Simulation summary

| Crystal | Symmetry | System | Method | Remark | Result |
|---|---|---|---|---|---|
| monoclinic HfO2 | P21/c | Re on Hf's site, net spin 3 μB at charge -2 and 2 μB at charge -3, in a metastable form at charge -3 | HSE06 | one charge is never the lowest (negative U); the spin is unsure | generalized coordinate change ΔQ, charge states -2/-3 3.55 amu^½ Å; maximum atomic displacement between charge states -2 and -3 0.20 angstrom |
| a-SiO<sub>2</sub> (4.1 OH/nm²) | - | reaction Mo(CO)6 → Mo(CO)5* + CO at a full inhibitor layer of CF3COOH (bound by CF3COOH + OH* → C2O2F3* + H2O; 3.4 per nm²), less one molecule per cell,, 10 Pa gas pressure, 1.45 nm² cell | transition-state theory on rev-vdW-DF2//r2SCAN+rVV10 | not checked against measurements; one patch of a glass that a learned potential made; the slab has a lower form; with estimated vibrations | Arrhenius activation energy of the surface reaction starting from the adsorbed state at 250 °C 1.46 eV; log10 of the forward rate constant from the adsorbed state (s⁻¹) at 250 °C -1.8; log10(k<sub>rev</sub>/s⁻¹) at 250 °C 8.3; E<sub>a</sub>,des of the gaseous product at 250 °C (Arrhenius) 0.09 eV; log10[k<sub>des</sub>(product) (s⁻¹)] at 250 °C 12.6; log10 of the reaction probability per surface collision at 250 °C -14.5 |
| baddeleyite (zirconium(IV) oxide) | - | Zr monovacancy (VZr), defect charge -3, electron spin 1/2, point symmetry ~C1 | PBEsol on HSE06 geometries | this charge is never the stable one | summed spin population Σρ(O) 1.02 electrons; summed spin population Σρ(Zr) -0.02 electrons |
| NiO2 | R-3m | - | optB88-vdW//rev-vdW-DF2 | not checked against measurements | free energy of formation at 200 °C from solid nickel and O<sub>2</sub> gas at 1 bar, with harmonic phonons -0.541 eV/atom; free energy of formation at 300 °C from solid nickel and O<sub>2</sub> gas at 1 bar, with harmonic phonons -0.475 eV/atom; free energy of formation at 400 °C from solid nickel and O<sub>2</sub> gas at 1 bar, with harmonic phonons -0.410 eV/atom |
| zinc monoxide | P6<sub>3</sub>mc | B4 structure, fully relaxed (pure) shear in the (11-20)[0001] system | r2SCAN | - | ε<sub>⊥</sub> (normal to the slip plane) at shear strain γ = 21% -3.1 %; ε<sub>⊥</sub> (normal to the slip plane) at shear strain γ = 24.5% -4.5 % |
| the reaction CH3OH* → CH3O* + H* on Co/Si-terminated CoSi2(110) | - | - | RPBE//rev-vdW-DF2 | - | E<sub>a</sub> from the adsorbed reactant 0.61 eV; TS energy vs. gas-phase reactant 0.43 eV |
| amorphous InGaZnO4 of low density (4.75 g/cm³) | - | O atom (neighbours Ga at 1.80 Å (which has 4 O), Zn at 1.91 Å (4 O), In at 2.10 Å (5 O)), defect-free, quenched sample 2, 1 eV broadening, energy scale calibrated to ZnO's measured peak | r2SCAN with a full core hole | such values missed their lab check; a learned potential made the glass | O K-edge onset energy (σ = 0.25 Mb) 531.89 eV; O K-edge XAS centroid (528–548 eV) 538.71 eV; O K-edge XANES peak energy (peak 1 of 3) 533.7 eV; position of the 2nd of 3 oxygen K-edge absorption peaks 535.9 eV; energy of the 3rd of 3 absorption maxima at the oxygen K edge 545.1 eV |
| gas-phase dissociation Se(OH)(OMe)⁺ → Se(OH)⁺ + OCH3 | - | - | ωB97M-V//ωB97X-D3(BJ) | not checked against measurements | D(0 K) 3.04 eV |
| Si(001)-(2×1) slab with the remaining surface sites passivated by hydrogen | - | band of the Si-Cl stretch of Cl bonded to Si (mixed with the motion of the slab's own bonds; one mode per cell) at the reacting site before the step Cl* + H* → HCl(g) (with one atom from each of two neighbouring top atoms that aren't dimerised (SiH-Cl and SiH-H); each site atom also has an outer H), 2.4 nm² surface cell | r2SCAN+rVV10 | - | wave number (harmonic) 533 cm-1; harmonic wavenumber with deuterium substituted for hydrogen 525 cm-1 |
| Al(N(CH3)2)2(Me-amd) adsorbed on Al-terminated θ-CuAl2(001) | - | Me-amd: N,N'-dimethylacetamidinate | optB88-vdW//rev-vdW-DF2 | the same calculation in rev-vdW-DF2 missed its lab check on binding energies | Gibbs free energy change on adsorption (harmonic) at 200 °C and 10 Pa -0.72 eV; Gibbs free energy change on adsorption (harmonic) at 300 °C and 10 Pa -0.31 eV; Gibbs free energy change on adsorption (harmonic) at 400 °C and 10 Pa 0.10 eV |
| hcp Ru(11-20) with one surface Ru vacancy per cell | - | 80 Å² surface cell | r2SCAN | not checked against measurements | k∥-conserving fraction of electron reflection 0.61; interband reflection probability of electrons 0.53 |
| SiF<sub>2</sub>* on Si-terminated TiSi<sub>2</sub>(021) (C49 phase, cell with a < c < b) | - | - | r2SCAN+rVV10//rev-vdW-DF2 | the same calculation in rev-vdW-DF2 missed its lab check on binding energies | Gibbs free energy change on adsorption (harmonic) at 200 °C and 10 Pa -1.09 eV; Gibbs free energy change on adsorption (harmonic) at 300 °C and 10 Pa -0.84 eV; Gibbs free energy change on adsorption (harmonic) at 400 °C and 10 Pa -0.59 eV |
| organosilicate glass (SiCOH) with 25% of the bridging O atoms replaced by CH<sub>2</sub> (Si<sub>32</sub>C<sub>16</sub>O<sub>48</sub>H<sub>32</sub> supercell) | - | reaction Si-C + H2O → Si-OH + H-C of one molecule with one Si-C bond, for one 1.87 Å Si–C bond selected for low product energy, attacked Si coordinated by 2 O and 2 C, leaving C by 2 H and 2 Si, at 107°, 111° and 116° to the breaking bond | PBE0-D3(BJ) on r2SCAN+rVV10 geometries | the glass is a bond-switching model | calculated zone-center band gap of the bare supercell before adding the molecule 7.13 eV; calculated zone-center band gap of the supercell with the intact molecule next to the reaction site 7.17 eV; calculated E<sub>LUMO</sub> − E<sub>HOMO</sub> at Γ for the TS cell 7.13 eV; calculated supercell band gap at Γ in the product state 7.31 eV |
| Si nitride Si-N scission by HCl (Si(OH)<sub>3</sub>-NHSiH<sub>3</sub> cluster, aqueous phase) | - | 3 extra explicit H2O, preassociated etchant at 1 mol/L, alternative to the lowest path found, direct route, no adduct | DLPNO-CCSD(T)/CBS//B3LYP-D4 plus ωB97M-V/SMD solvation | this method missed its lab check; ωB97M-V's Si-N barriers are far below those from measured etch rates | free energy of activation ΔG<sub>act</sub> (25 °C, max. rise from reactants or any prior minimum) 50.4 kJ/mol |
| amorphous Si3N4 with 4.3 NH2 and 4.3 NH per nm² | - | reaction N-H* + CoCp2 → N-Co(C5H5)* + CpH (CoCp2 = bis(cyclopentadienyl)cobalt), 1.16 nm² cell | optB88-vdW//r2SCAN+rVV10 | not checked against measurements; its edge-sharing tetrahedra may be unusually reactive; its electronic state is in doubt; one patch of a glass that a learned potential made; the slab has a lower form | reaction energy from the separated reactants to the separated products 1.47 eV; ΔE<sub>des</sub> (gaseous product) 1.89 eV |
| breaking of the germanium–oxygen bond of Ge(OH)<sub>3</sub>-OSiH<sub>3</sub>, a cluster mimicking the oxide formed from SiGe, by the F⁻ ion in water | - | 1 M etchant, 3 more waters treated explicitly, associative channel | DLPNO-CCSD(T)/CBS//B3LYP-D4 plus ωB97M-V/SMD solvation | this method missed its lab check | free energy of activation ΔG<sub>act</sub> (25 °C, max. rise from reactants or any prior minimum) 59.9 kJ/mol; log10 of the per-bond transition state theory rate in s⁻¹ at 25 °C in 1 M etchant 2.3 |